Computed values

Crystal; System; Theory; Remark; Result
MoBr₃ + CH₃Br abstraction channel of the gas-phase MoBr₄ + CH₃ reaction; -; transition-state theory with Eckart tunneling on ωB97M-V//ωB97X-D3(BJ); not checked against measurements; "log10 of the ratio of reaction rate to collision rate at 100 °C in the high-pressure limit -6.4; log10 of the ratio of reaction rate to collision rate at 200 °C in the high-pressure limit -5.7; log10 of the ratio of reaction rate to collision rate at 300 °C in the high-pressure limit -5.2; log10 of the ratio of reaction rate to collision rate at 400 °C in the high-pressure limit -4.8"
the gas-phase protolysis MoOCl4 + N2H4 → MoO(NH2NH)Cl3 + HCl; -; transition-state theory with Eckart tunneling on ωB97M-V//ωB97X-D3(BJ); "this method missed its lab check on rates; overstated, as the saddle lies below the reactants"; "log10 of the ratio of reaction rate to collision rate at 100 °C in the high-pressure limit -0.6; log10 of the ratio of reaction rate to collision rate at 200 °C in the high-pressure limit -1.6; log10 of the ratio of reaction rate to collision rate at 300 °C in the high-pressure limit -2.3; log10 of the ratio of reaction rate to collision rate at 400 °C in the high-pressure limit -2.7"
gas-phase reaction HfCp2Cl2 + SiH(OSiH3)3 → Hf(Si(OSiH3)3)Cp2Cl + HCl; "second reactant: a molecular model of a hydride; surface modeled: silica"; transition-state theory with Eckart tunneling on ωB97M-V//ωB97X-D3(BJ); not checked against measurements; "log10 of the ratio of reaction rate to collision rate at 100 °C in the high-pressure limit -35.2; log10 of the ratio of reaction rate to collision rate at 200 °C in the high-pressure limit -29.3; log10 of the ratio of reaction rate to collision rate at 300 °C in the high-pressure limit -25.4; log10 of the ratio of reaction rate to collision rate at 400 °C in the high-pressure limit -22.7"
amorphous SiO2 with 4.1 OH per nm²; "reaction [C4H9O3P]H* + MoO2Cl2 → [C4H9O3P]MoO2Cl* + HCl at a full inhibitor layer of butylphosphonic acid (bound by BuPO3H2 + OH* → PC4H10O3* + H2O; 3.4 per nm²), less one molecule per cell,, 1.45 nm² cell, gas at 10 Pa"; transition-state theory on rev-vdW-DF2//r2SCAN+rVV10; "not checked against measurements; one patch of a glass that a learned potential made; the slab has a lower form; with estimated vibrations"; log10 γ (γ = reaction probability per collision) at 400 °C -1.5
the gas-phase ligand exchange Ta(CH3)3Cl2 + AlH3 → TaH(CH3)2Cl2 + AlH2(CH3); -; transition-state theory with Eckart tunneling on ωB97M-V//ωB97X-D3(BJ); "not checked against measurements; one step's saddle wasn't found in DFT; overstated, as the saddle lies below the reactants"; "log10 of the ratio of reaction rate to collision rate at 100 °C in the high-pressure limit 0.0; log10 of the ratio of reaction rate to collision rate at 200 °C in the high-pressure limit -0.2; log10 of the ratio of reaction rate to collision rate at 300 °C in the high-pressure limit -0.7; log10 of the ratio of reaction rate to collision rate at 400 °C in the high-pressure limit -1.1"
bare Ru(0001) slab; "reaction C2H5S* + H2O → EtSH + OH* at a full inhibitor layer of ethanethiol (bound by EtSH → C2H5S* + ½ H2; 6.3 per nm²), 1.57 nm² cell, gas at 10 Pa"; transition-state theory on r2SCAN+rVV10; "this method missed its lab check on layers' densities and losses; no saddle was found"; log10 γ (γ = reaction probability per collision) at 250 °C -10.7
amorphous HfO₂ with 6.7 OH/nm²; "reaction O-H* + Ru(EtCp)2 → O-Ru(EtCp)* + EtCpH (Ru(EtCp)2 = bis(ethylcyclopentadienyl)ruthenium) at a full inhibitor layer of 3-hexyne (bound by hexyne + H* → C6H11*; 2.5 per nm²), less one molecule per cell,, 1.19 nm² cell, gas at 10 Pa"; transition-state theory on optB88-vdW//r2SCAN+rVV10; "not checked against measurements; from a constrained structure, not a true saddle; one patch of a glass that a learned potential made; with estimated vibrations"; log10 γ (γ = reaction probability per collision) at 250 °C -16.0
bare W(110) slab; "reaction Mo(CO)6 → Mo(CO)5* + CO* at a full inhibitor layer of 2,2,6,6-tetramethyl-3,5-heptanedione (enol) (bound by Hthd → C11H19O2* + ½ H2; 1.3 per nm²), less one molecule per cell,, 1.48 nm² cell, gas at 10 Pa"; transition-state theory on optB88-vdW//r2SCAN+rVV10; "not checked against measurements; an upper limit; with estimated vibrations"; log10 γ (γ = reaction probability per collision) at 250 °C 0.0
clean TiN(100); "reaction C5H13O2Si* + H2 → C5H14O2Si + H* at a full inhibitor layer of trimethoxy(propyl)silane (bound by Si(nPr)(OMe)3 → SiC5H13O2* + CH3O*; 1.7 per nm²), 1.78 nm² cell, gas at 10 Pa"; transition-state theory on rev-vdW-DF2//r2SCAN+rVV10; "r2SCAN+rVV10 missed its lab check on layers' densities and losses; a higher saddle may lie on the way"; log10 γ (γ = reaction probability per collision) at 250 °C -16.1
gas-phase reaction MoO₂I₂ + N₂H₄ → MoO₂(NH₂NH)I + HI; -; transition-state theory with Eckart tunneling on ωB97M-V//ωB97X-D3(BJ); this method missed its lab check on rates; "log10 of the ratio of reaction rate to collision rate at 100 °C in the high-pressure limit -5.9; log10 of the ratio of reaction rate to collision rate at 200 °C in the high-pressure limit -5.9; log10 of the ratio of reaction rate to collision rate at 300 °C in the high-pressure limit -6.0; log10 of the ratio of reaction rate to collision rate at 400 °C in the high-pressure limit -5.9"
gas-phase reaction WOCl₄ + N₂H₄ → WO(NH₂NH)Cl₃ + HCl; -; transition-state theory with Eckart tunneling on ωB97M-V//ωB97X-D3(BJ); "this method missed its lab check on rates; overstated, as the saddle lies below the reactants"; "log10 of the ratio of reaction rate to collision rate at 100 °C in the high-pressure limit -3.5; log10 of the ratio of reaction rate to collision rate at 200 °C in the high-pressure limit -3.9; log10 of the ratio of reaction rate to collision rate at 300 °C in the high-pressure limit -4.2; log10 of the ratio of reaction rate to collision rate at 400 °C in the high-pressure limit -4.3"
gas-phase ligand exchange Ir(acac)(CO)2 + Al(CH3)2Cl → IrCl(CO)2 + Al(acac)(CH3)2; acac: acetylacetonate; transition-state theory with Eckart tunneling on ωB97M-V//ωB97X-D3(BJ); "not checked against measurements; overstated, as the saddle lies below the reactants"; "log10 of the ratio of reaction rate to collision rate at 100 °C in the high-pressure limit -0.1; log10 of the ratio of reaction rate to collision rate at 200 °C in the high-pressure limit -1.0; log10 of the ratio of reaction rate to collision rate at 300 °C in the high-pressure limit -1.9; log10 of the ratio of reaction rate to collision rate at 400 °C in the high-pressure limit -2.5"
gas-phase reaction Hf(N(CH3)2)4 + Si(NH2)4 → Hf(NHSi(NH2)3)(N(CH3)2)3 + HN(CH3)2; "second reactant: a molecular model of an amino group; surface modeled: silicon nitride"; transition-state theory with Eckart tunneling on ωB97M-V//ωB97X-D3(BJ); "not checked against measurements; another of the model's groups binds in the highest saddle, which may lie too low; overstated, as the saddle lies below the reactants"; "log10 of the ratio of reaction rate to collision rate at 100 °C in the high-pressure limit -3.1; log10 of the ratio of reaction rate to collision rate at 200 °C in the high-pressure limit -3.9; log10 of the ratio of reaction rate to collision rate at 300 °C in the high-pressure limit -4.4; log10 of the ratio of reaction rate to collision rate at 400 °C in the high-pressure limit -4.8"
the gas-phase protolysis Ni(CH2CHCH2)2 + HCOOH → Ni(CH2CHCH2)(HCOO) + CH3CHCH2; -; transition-state theory with Eckart tunneling on ωB97M-V//ωB97X-D3(BJ); this method missed its lab check on rates; "log10 of the ratio of reaction rate to collision rate at 100 °C in the high-pressure limit -10.3; log10 of the ratio of reaction rate to collision rate at 200 °C in the high-pressure limit -9.4; log10 of the ratio of reaction rate to collision rate at 300 °C in the high-pressure limit -8.7; log10 of the ratio of reaction rate to collision rate at 400 °C in the high-pressure limit -8.2"
amorphous Ta₂O₅ with 4.7 OH/nm²; "reaction [C4H9S]* + MoCl5 → Cl* + [C4H9S]MoCl4 at a full inhibitor layer of butanethiol (bound by BuSH + OH* → C4H9S* + H2O; 3.1 per nm²), less one molecule per cell,, 1.27 nm² cell, gas at 10 Pa"; transition-state theory on optB88-vdW//r2SCAN+rVV10; "not checked against measurements; one patch of a glass that a learned potential made; the slab has a lower form; with estimated vibrations"; log10 γ (γ = reaction probability per collision) at 400 °C 0.0
gas-phase silylation Ru(EtCp)(dmpd) + SiH4 → Ru(EtCp)(SiH3) + Hdmpd; Hdmpd: 2,4-dimethyl-1,3-pentadiene, dmpd: 2,4-dimethylpentadienyl; transition-state theory with Eckart tunneling on ωB97M-V//ωB97X-D3(BJ); "not checked against measurements; in ωB97M-V at 300 °C it's limited by the products' separation, so only an upper bound"; "log10 of the ratio of reaction rate to collision rate at 100 °C in the high-pressure limit -25.8; log10 of the ratio of reaction rate to collision rate at 200 °C in the high-pressure limit -19.4; log10 of the ratio of reaction rate to collision rate at 300 °C in the high-pressure limit -15.3; log10 of the ratio of reaction rate to collision rate at 400 °C in the high-pressure limit -12.4"
amorphous Si3N4 with 4.3 NH2 and 4.3 NH per nm²; reaction N-H* + BCl3 → N-BCl2* + HCl, 1.16 nm² cell, gas at 10 Pa; transition-state theory on optB88-vdW//r2SCAN+rVV10; "r2SCAN+rVV10 missed its lab check on sticking probabilities; its edge-sharing tetrahedra may be unusually reactive; one patch of a glass that a learned potential made; the slab has a lower form"; log10 γ (γ = reaction probability per collision) at 250 °C 0.0
oxidative addition W(CO)₅(g) + HCl(g) → WHCl(CO)₅(g); -; transition-state theory with Eckart tunneling on ωB97M-V//ωB97X-D3(BJ); "this method missed its lab check on rates; overstated, as the saddle lies below the reactants; may be far slower at low pressure"; "log10 of the ratio of reaction rate to collision rate at 100 °C in the high-pressure limit -0.2; log10 of the ratio of reaction rate to collision rate at 200 °C in the high-pressure limit -0.6; log10 of the ratio of reaction rate to collision rate at 300 °C in the high-pressure limit -1.1; log10 of the ratio of reaction rate to collision rate at 400 °C in the high-pressure limit -1.4"
metathesis reaction SiBr₄ + AlCl₃ → SiBr₃Cl + AlBrCl₂ in the gas phase; -; transition-state theory with Eckart tunneling on ωB97M-V//ωB97X-D3(BJ); not checked against measurements; "log10 of the ratio of reaction rate to collision rate at 100 °C in the high-pressure limit -13.8; log10 of the ratio of reaction rate to collision rate at 200 °C in the high-pressure limit -12.0; log10 of the ratio of reaction rate to collision rate at 300 °C in the high-pressure limit -10.8; log10 of the ratio of reaction rate to collision rate at 400 °C in the high-pressure limit -10.0"
bare Mo(110); "reaction MoCl5 → MoCl4* + Cl* at a full inhibitor layer of benzotriazole (bound by benzotriazole → C6H5N3*; 2.0 per nm²), 1.54 nm² cell, gas at 10 Pa"; transition-state theory on rev-vdW-DF2//r2SCAN+rVV10; "not checked against measurements; an upper limit; the inhibitors move aside, over an unknown barrier; with estimated vibrations"; log10 γ (γ = reaction probability per collision) at 400 °C 0.0
formation of GeH₃SiH₃ from SiH₄ and GeH₂ via gas-phase insertion; -; transition-state theory with Eckart tunneling on ωB97M-V//ωB97X-D3(BJ); "this method missed its lab check on rates; overstated, as the saddle lies below the reactants; may be far slower at low pressure"; "log10 of the ratio of reaction rate to collision rate at 100 °C in the high-pressure limit -2.2; log10 of the ratio of reaction rate to collision rate at 200 °C in the high-pressure limit -2.3; log10 of the ratio of reaction rate to collision rate at 300 °C in the high-pressure limit -2.4; log10 of the ratio of reaction rate to collision rate at 400 °C in the high-pressure limit -2.4"
gas-phase reaction between MoO₂I₂ and BH₃ yielding the addition product MoH(O)(BH₂O)I₂; -; transition-state theory with Eckart tunneling on ωB97M-V//ωB97X-D3(BJ); "not checked against measurements; in ωB97M-V at 300 °C it's limited by collisions, so only an upper bound; one step's saddle wasn't found in DFT; overstated, as the saddle lies below the reactants; may be far slower at low pressure"; "log10 of the ratio of reaction rate to collision rate at 100 °C in the high-pressure limit 0.0; log10 of the ratio of reaction rate to collision rate at 200 °C in the high-pressure limit 0.0; log10 of the ratio of reaction rate to collision rate at 300 °C in the high-pressure limit 0.0; log10 of the ratio of reaction rate to collision rate at 400 °C in the high-pressure limit 0.0"
protolysis reaction TiI₄(g) + CH₃CH(CH₃)OH(g) → Ti(CH₃CH(CH₃)O)I3(g) + HI(g); -; transition-state theory with Eckart tunneling on ωB97M-V//ωB97X-D3(BJ); this method missed its lab check on rates; "log10 of the ratio of reaction rate to collision rate at 100 °C in the high-pressure limit -6.9; log10 of the ratio of reaction rate to collision rate at 200 °C in the high-pressure limit -6.7; log10 of the ratio of reaction rate to collision rate at 300 °C in the high-pressure limit -6.5; log10 of the ratio of reaction rate to collision rate at 400 °C in the high-pressure limit -6.3"
oxidative addition RhCl(CO)(g) + SiH₂Cl₂(g) → Rh(SiH₂Cl)Cl₂(CO)(g); -; transition-state theory with Eckart tunneling on ωB97M-V//ωB97X-D3(BJ); "this method missed its lab check on rates; a lower saddle may exist; needs a change of spin, so may be far slower; overstated, as the saddle lies below the reactants; may be far slower at low pressure"; "log10 of the per-collision reaction probability for the singlet pathway at 100 °C in the high-pressure limit -2.1; log10 of the per-collision reaction probability for the singlet pathway at 200 °C in the high-pressure limit -2.8; log10 of the per-collision reaction probability for the singlet pathway at 300 °C in the high-pressure limit -3.2; log10 of the per-collision reaction probability for the singlet pathway at 400 °C in the high-pressure limit -3.5"